Calculated properties

When a (110) slab of tetragonal TiHfNbC₃ in I4mm (8.9 Å thick film) is calculated with rev-vdW-DF2 (remark: doubtful: it includes the strain energy of another functional's geometry), the E_surf is 1.87 J/m^2.
When a (112̄0) slab of hexagonal Y₂TeS in P6₃/mmc (8.0 Å thick film) is calculated with DFT (r2SCAN), the E_surf is 0.99 J/m^2.
We ran optPBE-vdW on the (100) surface of RbLi2F3 in I4/mmm (5.8 Å film) (remark: doubtful: it includes the strain energy of another functional's geometry) and found that its E_surf is 0.52 J/m^2.
We ran HSE12 on a (001) slab of tetragonal PdTeI in P4₂/mmc (8.4 Å thick film) (remark: doubtful: it includes the strain energy of another functional's geometry) and found that its E_surf is 0.16 J/m^2.
When a (112̄0) slab of rhombohedral HfZrCS in R3m (10.1 Å thick film) is calculated with r²SCAN+rVV10, the E_surf is 2.71 J/m^2.
We ran SOGGA on the (001) surface of Rh5Pt2 in I4/mmm (13.4 Å film) (remark: doubtful: it includes the strain energy of another functional's geometry) and found that its E_surf is 2.19 J/m^2.
When a (001) slab of monoclinic LaScO₃ in P2₁/m (12.8 Å thick film) is calculated with hybrid DFT (HSE06), the E_surf is 0.64 J/m^2.
When a (110) slab of monoclinic MoRu₂ in C2/m (10.5 Å thick film) is calculated with r²SCAN+SOC (remark: doubtful: it includes the strain energy of another functional's geometry), the E_surf is 3.13 J/m^2.
When the (010) surface of InAl3P3As in Cm (9.9 Å film) is calculated with PET-MAD-S 1.6 (machine-learned potential), the E_surf is 0.87 J/m^2.
We ran DFT-PBEsol on a (100) slab of tetragonal SrNiGa₃ in I4mm (6.4 Å thick film) and found that its E_surf is 1.06 J/m^2.
When a (101̄0) slab of hexagonal ScMnGe in P6̄2m (16.9 Å thick film) is calculated with DFT (r2SCAN) (remark: doubtful), the E_surf is 1.70 J/m^2.
When a (101̄0) slab of epsilon-Fe₃Ge (13.1 Å thick film) is calculated with hybrid DFT (HSE06) (remark: doubtful: it includes the strain energy of another functional's geometry), the E_surf is 1.32 J/m^2.
When the (11-20) surface of Ni2AgAl3 in P3m1 (5.6 Å film) is calculated with DFT (LDA) (remark: doubtful: it includes the strain energy of another functional's geometry), the E_surf is 1.63 J/m^2.
We ran vdW-DF2 on a (010) slab of monoclinic TiCoSi in P2₁/m (7.3 Å thick film) (remark: doubtful: it includes the strain energy of another functional's geometry) and found that its E_surf is 2.12 J/m^2.
We ran HSEsol on a (101̄0) slab of trigonal NbTi₂C₃ in P3̄m1 (13.3 Å thick film) (remark: doubtful: it includes the strain energy of another functional's geometry) and found that its E_surf is 4.09 J/m^2.
We ran PET-OMat-S (machine-learned potential) on a (112̄0) slab of rhombohedral RhCoPt₂ in R3̄m (5.4 Å thick film) and found that its E_surf is 2.25 J/m^2.